Task: estimate the r²SCAN+D3(BJ)-ATM result for β-indium monoselenide (-3% biaxial strain in the (0001) plane).
Answer: electron band mass 0.14 m_e
When unstrained InSe (phase not stated) is measured, the electron mass is 0.143 m_e.

Task: estimate the rev-vdW-DF2 result for ordered MoSe0.75Te1.25 (space group Pm, #6) (-3% biaxial strain in the (001) plane, other dimensions held) (remark: doubtful).
Answer: electron band mass 0.42 m_e

Task: estimate the PBEsol+U result for BaSrTi2O6 (space group P4/mmm).
Answer: electron band mass 0.64 m_e

Q: What does LAK give for ordered Zn2Sn0.5Si0.5O4 (space group C2/m, #12)?
A: The electron band mass is 0.28 m_e.

Task: estimate the DFT-PBE result for ordered Na0.5Li0.5SbSe2 (space group Pmm2, #25) (+2% uniaxial strain along [001], other dimensions held).
Answer: electron band mass 0.06 m_e

Task: estimate the rev-vdW-DF2 result for LiAgCl2 (space group P4/mmm).
Answer: electron band mass 0.30 m_e

Q: What does r²SCAN+D3(BJ) give for Ag5I2PS4 (space group Amm2, #38)?
A: The electron band mass is 0.23 m_e.

Q: What does DFT-PBEsol give for ordered Sn0.1Si0.4Ge0.5 (space group I-4, #82) (+1.6% uniaxial strain along [001])?
A: The electron band mass is 0.26 m_e.